First-principles data

DFT (PBEsol) gives Pt2Co2GeSi3 in Pm, #6 an E_f of -0.64 eV per atom.
r2SCAN meta-GGA predicts that Mg2ZnCdO4 in C2/m has an E_f of -2.16 eV per atom.
PET-OMat-S+D3(BJ) (machine-learned potential) gives HfSn2S2Se4 in Cm, #8 an E_f of -0.75 eV per atom.
PET-OMat-S (machine-learned potential) predicts that Co3Cu2AgSb6 in R-3, #148 has an E_f of -0.06 eV per atom.